PdNO<sub>2</sub>F<sub>6</sub> [Cmmm] | r²SCAN+D3(BJ) | density 3.644 g/cm³ | mean distance to the nearest neighbour 1.656 Å | lattice constant a 6.461 Å | lattice constant b 6.851 Å | lattice constant c 5.485 Å | mean distance from the Pd site to its 6 nearest neighbours 1.882 Å
CuAsSe<sub>4</sub> [C2/m] | r²SCAN+D3(BJ) | density 6.422 g/cm³ | mean distance to the nearest neighbour 2.536 Å | lattice constant a 11.60 Å | lattice constant b 3.750 Å | lattice constant c 6.439 Å | β of the conventional cell 123.0 °
Co<sub>4</sub>Ga<sub>3</sub>Pb [P4/mmm] | DFT (PBEsol) | density 10.52 g/cm³ | mean distance to the nearest neighbour 2.506 Å | lattice constant a 2.925 Å | lattice constant c 12.03 Å | mean distance from the Pb site to its 8 nearest neighbours 2.825 Å
Sc<sub>3</sub>CoMn<sub>2</sub> [P4/mmm] | DFT (PBEsol) | density 5.381 g/cm³ | mean distance to the nearest neighbour 2.708 Å | lattice constant a 3.086 Å | lattice constant c 9.841 Å | mean distance from the Mn site to its 8 nearest neighbours 2.762 Å
perovskite MgGeO3 [Pnma] | r2SCAN meta-GGA | density 5.249 g/cm³ | mean distance to the nearest neighbour 1.920 Å | lattice constant a 5.131 Å | lattice constant b 7.233 Å | lattice constant c 4.943 Å | mean distance from the Ge site to its 6 nearest neighbours 1.900 Å [expt.: MgGeO3 (ilmenite, R-3): density = 4.97 g/cm³]
MoWTl<sub>2</sub>O<sub>8</sub> [Pmmm] | r2SCAN meta-GGA | density 8.512 g/cm³ | mean distance to the nearest neighbour 1.990 Å
MnTiSb<sub>2</sub> [P-3m1] | r2SCAN meta-GGA | density 6.585 g/cm³ | mean distance to the nearest neighbour 2.786 Å | lattice constant a 3.999 Å | lattice constant c 6.307 Å | mean distance from the Ti site to its 8 nearest neighbours 2.900 Å
Ti<sub>10</sub>Zn<sub>8</sub>GaGe [I4/mmm] | r2SCAN meta-GGA | density 6.243 g/cm³ | mean distance to the nearest neighbour 2.761 Å | lattice constant a 3.974 Å | lattice constant c 38.54 Å | mean distance from the Ge site to its 12 nearest neighbours 2.777 Å